Calculated properties

- PbGe3Se4, sheet: r2SCAN hole conductivity effective mass (directional harmonic mean) 0.242 mₑ
- InGaS2 (space group R3m), free-standing 2D crystal, 3-layer-thick film: vdW-DF hole conductivity effective mass (directional harmonic mean) 3.225 mₑ
- Janus SnSSe, free-standing 2D crystal, 2-layer-thick film: revTPSS hole conductivity effective mass (directional harmonic mean) 0.412 mₑ
- Sb8Te3Se2S7 (space group Pm): PBE+D3(BJ) hole conductivity effective mass (directional harmonic mean) 0.797 mₑ, energy relative to the composition-weighted average of Sb8Se5S7 and Sb8Te5S7 in their Pm forms 1.161 meV per atom